Computed values

Mg2YPd3 (space group P4/mmm, No. 123) was studied in PET-MAD-S 1.6 (machine-learned potential), where its bulk modulus B equals 83 GPa.

Within DFT (PBEsol), ordered SrSe0.25S0.75 (space group Pm-3m, No. 221) is found to have a bulk modulus B of 51 GPa.

Within PET-OMat-S (machine-learned potential), MgMn2P2 (space group P-3m1, No. 164) is found to have a bulk modulus B of 99 GPa.

Within PET-OMAD-S (machine-learned potential), half-Heusler HfRhBi is found to have a bulk modulus B of 134 GPa.

Within HSE06 hybrid DFT, Ba2Au3 (space group R-3m, No. 166) is found to have a bulk modulus B of 33 GPa.

Within PET-MAD-S 1.6 (machine-learned potential), Cu2HgGeTe2SSe (space group Cm) is found to have a bulk modulus B of 55 GPa.

In3SnPb2Sb3 (space group R3, No. 146) was studied in HSE06 hybrid DFT, where its bulk modulus B equals 31 GPa.

Au2Cu2InSn (space group I4mm) was studied in HISS, where its bulk modulus B equals 103 GPa.

Within DFT (PBEsol), BaPbS2 (space group Pm, No. 6) is found to have a bulk modulus B of 38 GPa.

Pb6S2SeTe3 (space group C2/m, No. 12) was studied in DFT (PBEsol), where its bulk modulus B equals 50 GPa.

Within DFT-LDA, ZrIrBi (space group F-43m, No. 216) is found to have a bulk modulus B of 157 GPa.

BaNiZnCl6 (space group P312, No. 149) was studied in DFT (PBEsol), where its bulk modulus B equals 39 GPa.

Within SevenNet-0 (machine-learned potential), Sc4PS4 (space group I4/m, No. 87) is found to have a bulk modulus B of 73 GPa.

ZnAl4P4S (space group R3m, No. 160) was studied in DFT (PBEsol), where its bulk modulus B equals 84 GPa.

Within PET-OMAD-S (machine-learned potential), ordered AlP0.5As0.25Sb0.25 (space group R3m, No. 160) is found to have a bulk modulus B of 68 GPa.

ordered ZnSnS1.5Se0.5 (space group Cm, No. 8) was studied in DFT (PBEsol), where its bulk modulus B equals 23 GPa.